Simulation summary

Q: What does r2SCAN on HSE06 geometries give for ruthenium incorporated on the aluminum sublattice in wurtzite AlN [#186] (charge 0, spin 1/2, about C1 symmetry, nucleus: Al with 4 N at 1.88 to 1.90 Å, 3.13 Å from the atom with the most spin)?
A: The quadrupole coupling eQVzz/h of ²⁷Al is -1.68 MHz and the net spin on the atom (in its Voronoi cell) is 0.003 electrons.

Q: What does DD-PBE0 on HSE06 geometries give for gallium incorporated on the aluminum sublattice adjacent to an interstitial hydrogen atom in sapphire (Al<sub>2</sub>O<sub>3</sub>) (charge 0, spin 1/2, about C3 symmetry, nucleus: Al with 6 O at 1.85 to 1.99 Å, 2.79 Å from the atom with the most spin, mean of 6 alike) (remark: this charge is never the stable one)?
A: The quadrupole coupling eQVzz/h of ²⁷Al is 1.93 MHz and the net spin on the atom (in its Voronoi cell) is -0.001 electrons.